Task: estimate the PBE result for a Zn dopant on an Al site (ZnAl) (next to 3 Ag and 9 Al) in Ag₂CuAl₃ in P3m1, trigonal (1-in-12 replacement).
Answer: length of lattice vector a 2.907 angstrom, c 13.08 angstrom, average nearest-neighbor distance at the 12-coordinate dopant site 2.847 angstrom and ΔV/V (per-atom volumes) -0.237 %

Task: estimate the PBEsol result for GaBSb₂ in R3m, rhombohedral.
Answer: length of lattice vector a 3.987 angstrom, c 19.96 angstrom, calculated density 5.872 g/cc, ⟨dNN⟩ 2.370 angstrom and shortest interatomic distance 2.268 angstrom